{"compound": "CPb3", "space_group": "No. 156", "method": "PET-MAD-S 1.6 (machine-learned potential)", "remark": "without LO-TO splitting", "highest phonon wavenumber at q = 0 (without LO–TO splitting) [1/cm]": 515}
{"compound": "Au5Ta", "space_group": "No. 10", "method": "r2SCAN+D3(BJ)-ATM", "calculated band-gap energy [eV]": 0.00}
{"compound": "Nb3W5", "space_group": "Im-3m", "method": "rMS-RPBEl", "cell volume per atom [Å³ per atom]": 16.4}
{"compound": "SrAl2P2", "space_group": "P63/mmc", "method": "PET-OMAD-S (machine-learned potential)", "polycrystalline shear modulus in the Voigt-Reuss-Hill approximation [GPa]": 45.04, "Young's modulus (Voigt–Reuss–Hill average) [GPa]": 109.7, "elastic constant C11 [GPa]": 128.0, "elastic constant C12 [GPa]": 37.73, "elastic constant C13 [GPa]": 32.92, "elastic constant C33 [GPa]": 120.2}
{"compound": "RhV", "space_group": "No. 65", "system": "+1.6% axial strain in the [001] direction", "method": "LDA", "electronic density of states near the Fermi level (within about 0.2 eV) [states/eV per atom]": 0.817, "average electron speed at the Fermi level [10⁵ m/s]": 2.707, "strain energy Es [meV/atom]": 3.286, "uniaxial tensile stress (negative in compression) [GPa]": 5.316}
{"compound": "MoSi2-type AlAu2", "space_group": "I4/mmm", "method": "LDA", "cell volume per atom [Å³ per atom]": 15.8}
{"compound": "Zr3Te5Se", "space_group": "No. 146", "method": "LDA", "electronic density of states near the Fermi level (within about 0.2 eV) [states/eV per atom]": 0.285}
{"compound": "KRb2F3", "space_group": "I4/mmm", "method": "SevenNet-l3i5 (machine-learned potential)", "ΔHf [eV per atom]": -2.47}
{"compound": "B2 PdMn", "space_group": "No. 221", "system": "(001) in-plane biaxial strain of +2.4%", "method": "MACE-MPA-0 (machine-learned potential)", "remark": "not the ground state", "strain energy Es [meV/atom]": 4.522, "average in-plane stress (tensile positive) [GPa]": 2.179}
{"compound": "Ga5NP4", "space_group": "Imm2", "method": "B3LYP", "calculated band-gap energy [eV]": 1.46}
{"compound": "SnAuAs", "space_group": "No. 160", "method": "PET-MAD-S 1.6+D3(BJ) (machine-learned potential)", "cell volume per atom [Å³ per atom]": 29.0}
{"compound": "Cu3KCs2As2", "space_group": "No. 166", "method": "PET-OMat-S (machine-learned potential)", "cell volume per atom [Å³ per atom]": 30.2}
{"compound": "LaCaCsCl6", "space_group": "No. 149", "method": "HSE", "calculated band-gap energy [eV]": 6.88}
{"compound": "Mo2VTa", "space_group": "No. 12", "method": "GGA-PBEsol", "ν_VRH": 0.340, "polycrystalline longitudinal elastic wave velocity vl [km s⁻¹]": 5.556, "shear sound speed (polycrystalline) [km s⁻¹]": 2.735, "elastic Debye temperature θD [K]": 368.5}
{"compound": "GaBiO4", "space_group": "Cmmm", "method": "r²SCAN", "remark": "without LO-TO splitting", "highest phonon wavenumber at q = 0 (without LO–TO splitting) [1/cm]": 704}
{"compound": "GeSi3", "space_group": "No. 115", "system": "at 2 gigapascals", "method": "LDA", "cell volume per atom [Å³ per atom]": 19.9}
{"compound": "Mg2Cd2ZnSe5", "space_group": "Imm2", "method": "vdW-DF3-opt2", "ΔHf [eV per atom]": -0.86}
{"compound": "In3Mg", "space_group": "No. 69", "method": "HSE", "electronic density of states near the Fermi level (within about 0.4 eV) [states/eV per atom]": 0.373}
{"compound": "MoZrSe2Te2", "space_group": "No. 10", "method": "rVV10", "cell volume per atom [Å³ per atom]": 25.9}
{"compound": "HfCo2Si2", "space_group": "No. 139", "system": "(100) in-plane biaxial strain of -3%", "method": "BLYP", "calculated band-gap energy [eV]": 0.00}
{"compound": "Zn3MgO2S2", "space_group": "No. 25", "method": "r²SCAN", "maximum phonon frequency at Γ (simulation cell) [1/cm]": 572.9}
{"compound": "LiO", "space_group": "No. 136", "system": "+1.6% axial strain in the [100] direction", "method": "GGA-PBEsol", "softest optical mode frequency at q = 0 (negative if unstable) [1/cm]": 116.6}
{"compound": "Li2TlCl3", "space_group": "Immm", "method": "GGA-PBEsol", "ΔHf [eV per atom]": -1.56}
{"compound": "TiHfOS", "space_group": "No. 160", "method": "HISS", "calculated band-gap energy [eV]": 0.00}